Simulation summary

[PBE+rVV10L] ordered Ta0.75Nb0.25Se2 [No. 187]: average DOS within approximately ±0.4 eV of the Fermi level = 0.544 states/eV per atom
[PBEsol] PtNi7 [C2/m], Pd substituting for Ni (site 4 of 4), 7.14% Pd: average DOS within approximately ±0.4 eV of the Fermi level = 1.497 states/eV per atom, spin polarisation in the vicinity of the Fermi level = -58.17 %, net spin magnetic moment per cell = 9.262 μB, maximum local spin moment = 0.751 μB
[PBEsol] AuIn2Sn2 [No. 42] (remark: doubtful): average DOS within approximately ±0.4 eV of the Fermi level = 0.469 states/eV per atom
[optB88-vdW] Hf3S2Se3Te [No. 156], antimony on the sulfur site (site 2 of 2), 1 in 8: average DOS within approximately ±0.4 eV of the Fermi level = 0.218 states/eV per atom
[PBE] AgAlCu2 [No. 156], neutral silver monovacancy, 36-atom cell: average DOS within approximately ±0.4 eV of the Fermi level = 0.329 states/eV per atom
[PBEsol] CHfN2Ti2 [No. 139], boron on the nitrogen site, 1 in 10: average DOS within approximately ±0.4 eV of the Fermi level = 0.323 states/eV per atom
[optB88-vdW] SnSi2Ge3 [P3m1], neutral Si vacancy (next to 1 Ge and 3 Si), 24-atom cell: average DOS within approximately ±0.4 eV of the Fermi level = 0.229 states/eV per atom
[GFN1-xTB (tight binding)] NbW2MoSe8 [P-6m2], Bi substituting for W, 12.5% Bi (remark: doubtful: it relaxed to a cell whose proportions differ from the given one's by over 8%): average DOS within approximately ±0.4 eV of the Fermi level = 0.380 states/eV per atom
[rev-vdW-DF2] Pt2SSe2Te [No. 156] (remark: doubtful): average DOS within approximately ±0.4 eV of the Fermi level = 0.278 states/eV per atom
[PBEsol] CGeSi2 [No. 156], neutral silicon monovacancy (site 5 of 6), 36-atom cell: average DOS within approximately ±0.4 eV of the Fermi level = 0.255 states/eV per atom
[PBE] TaTe4W [No. 187], neutral antisite tantalum on the tungsten sublattice, 24-atom cell (remark: doubtful): average DOS within approximately ±0.4 eV of the Fermi level = 0.581 states/eV per atom
[LDA] CGe4Sn3 [No. 215]: average DOS within approximately ±0.4 eV of the Fermi level = 0.305 states/eV per atom, energy of mixing ΔE_mix (reference states: Sn3C5 and Sn3Ge5, both in space group P-43m) = 159.6 meV per atom
[LDA] TiMoTe4 [P-6m2]: average DOS within approximately ±0.4 eV of the Fermi level = 0.443 states/eV per atom
[RPBE] Mo3N4Ti [No. 187], neutral titanium monovacancy, 32-atom cell: average DOS within approximately ±0.4 eV of the Fermi level = 0.407 states/eV per atom
[r2SCAN] LaTh3Zn2 [No. 42]: average DOS within approximately ±0.4 eV of the Fermi level = 1.106 states/eV per atom
[PBE] omega-tungsten diboride: average DOS within approximately ±0.4 eV of the Fermi level = 0.282 states/eV per atom
[PBE] silver aluminium telluride [No. 166], neutral tellurium monovacancy, 52-atom cell (remark: doubtful): average DOS within approximately ±0.4 eV of the Fermi level = 0.245 states/eV per atom
[PBEsol] B4CoFe3 [No. 38], neutral boron monovacancy (site 1 of 3), 24-atom cell: average DOS within approximately ±0.4 eV of the Fermi level = 0.732 states/eV per atom, spin polarisation in the vicinity of the Fermi level = -43.65 %, net spin magnetic moment per cell = 11.67 μB, maximum local spin moment = 1.908 μB
[r2SCAN+rVV10] C4Si2TaTi5 [No. 156]: average DOS within approximately ±0.4 eV of the Fermi level = 0.291 states/eV per atom
[r2SCAN+rVV10] molybdenum mononitride [No. 38], under -3% of biaxial strain in the (10-10) plane: average DOS within approximately ±0.4 eV of the Fermi level = 0.512 states/eV per atom
[LDA] As4Mo5 [No. 87], neutral molybdenum monovacancy (12-fold site), 27-atom cell: average DOS within approximately ±0.4 eV of the Fermi level = 0.593 states/eV per atom
[RPBE] Mo4NbTa2 [No. 42]: average DOS within approximately ±0.4 eV of the Fermi level = 0.667 states/eV per atom
[PBE] Ge2HfSn [No. 160], aluminum on the hafnium site, 1 in 7: average DOS within approximately ±0.4 eV of the Fermi level = 0.334 states/eV per atom
[r2SCAN] S5SeSn2Ta, neutral antisite tin on the sulfur sublattice (site 3 of 3) in a sheet, 36-atom cell: average DOS within approximately ±0.4 eV of the Fermi level = 0.228 states/eV per atom
[r2SCAN] sodium iridate [No. 12], neutral sodium monovacancy (site 3 of 3), 36-atom cell: average DOS within approximately ±0.4 eV of the Fermi level = 0.330 states/eV per atom, spin polarisation in the vicinity of the Fermi level = -59.74 %, net spin magnetic moment per cell = 6.999 μB, maximum local spin moment = 0.530 μB
[PBE+D3(BJ)] SbScSeTe2 [No. 160], iodine on the tellurium site (next to 3 Sc), 1 in 14 (remark: doubtful): average DOS within approximately ±0.4 eV of the Fermi level = 0.174 states/eV per atom
[PBEsol] B2 AlRu [No. 221], scandium on the aluminum site, 3.7% Sc: average DOS within approximately ±0.4 eV of the Fermi level = 0.718 states/eV per atom
[PBEsol] InPbTa6 [No. 200], neutral antisite indium on the lead sublattice, 32-atom cell (remark: doubtful): average DOS within approximately ±0.4 eV of the Fermi level = 1.141 states/eV per atom
[PBEsol] L12 TiPt3 [Pm-3m], Zn substituting for Pt, 1 in 24 (remark: doubtful): average DOS within approximately ±0.4 eV of the Fermi level = 0.615 states/eV per atom
[LAK] Nb3TiZr2 [No. 187]: average DOS within approximately ±0.4 eV of the Fermi level = 1.188 states/eV per atom
[PBE+D4] rhombohedral Sb [R-3m], neutral N interstitial, 32-atom cell: average DOS within approximately ±0.4 eV of the Fermi level = 0.263 states/eV per atom
[revTPSS] ordered W0.25Mo0.75N [No. 164]: average DOS within approximately ±0.4 eV of the Fermi level = 0.400 states/eV per atom